When wurtzite GaN co-doped with Ca (12.5% of cation sites) and Sn (12.5% of cation sites) (fully relaxed Ga<sub>36</sub>Ca<sub>6</sub>Sn<sub>6</sub>N<sub>48</sub> supercell, one special quasi-random structure) is calculated with HSE (remark: this method missed its lab check), the theoretical band-gap energy (counting any defect levels) is 1.68 eV.
When F⁺ fragment ion production via e⁻ + TaHF<sub>3</sub> → TaHF<sub>2</sub> + F⁺ + 2e⁻ in the gas phase is calculated with B2GP-PLYP-D3(BJ)//ωB97X-D3(BJ) (remark: not checked against measurements; a ground state's spin is unsure), the 0 K thermochemical threshold energy is 23.39 eV.
When an O atom (bonded to 3 In and 1 Zn; 3.36 Å from the defect) at an O vacancy holding two H (charge +2; as one H on metal and a hydroxyl; the missing O was bonded to 2 In and 2 Zn; nearest metals In at 2.0 Å, Zn at 2.2 Å, In at 2.4 Å, Zn at 2.7 Å and Zn at 3.1 Å) in a-InGaZnO (In:Ga:Zn = 3:1:1) is calculated with r²SCAN (remark: such values missed their lab check; a learned potential made the glass; the sign means little, as η is near 1), the ¹⁷O C_Q is -2.15 MHz and the EFG asymmetry parameter η is 0.91.
We ran DFT-LDA on polar orthorhombic (Pca21) ZrO2 with Sn on 18.8% of the cation sites (stress-free, one quasi-random Zr26Sn6O64 cell, single domain, axis 1 the long one and 3 along the polarization as counted from fluorite) (remark: not checked against measurements) and found that its e33 piezoelectric coefficient is -2.64 C/m², its e31 piezoelectric coefficient is -2.91 C/m², its e32 piezoelectric coefficient is -2.22 C/m², its e15 piezoelectric coefficient is -0.40 C/m² and its e24 piezoelectric coefficient is 0.45 C/m².